At the r²SCAN with HSE06 band edges level, In on Zn's site in wurtzite ZnSe [P63mc] (in the growth that favours it most) (remark: further charges may be stable) shows a midgap formation energy of 0.16 eV. According to r²SCAN with HSE06 band edges, substitutional F on the O site in Ca6SnO8 [Fm-3m, cubic] (Wyck. 24e, frac. coords 0.22 0 0, defect's lowest-energy growth limit) has a midgap formation energy of 0.06 eV. According to r²SCAN+rVV10 with HSE06 band edges, substitutional P on the S site in 2H-tin disulfide (at the allowed chemical potentials that minimize its formation energy) (remark: further charges may be stable) has a midgap formation energy of 1.79 eV. According to r²SCAN+rVV10 with HSE06 band edges, substitutional O on the As site in LiBaAs [P-6m2, hexagonal] (at the allowed chemical potentials that minimize its formation energy) has a midgap formation energy of 1.45 eV.